{"compound": "AlGe2", "space_group": "I41/amd", "method": "r²SCAN", "atomic volume [Å^3/atom]": 23.5}
{"compound": "LiYMgB2N4", "space_group": "P2/m", "method": "r²SCAN", "magnetic moment per atom [μB/atom]": 0.00}
{"compound": "Hf7SnO16", "space_group": "P1", "method": "r²SCAN", "density [g/cm3]": 9.71, "E_hull (compound itself excluded from the hull) [meV atom⁻¹]": 31, "cohesive energy [eV per atom]": 7.41}
{"compound": "Ag2GeSeS2", "space_group": "Cmc21", "method": "r2SCAN+rVV10", "magnetic moment per atom [μB/atom]": 0.00}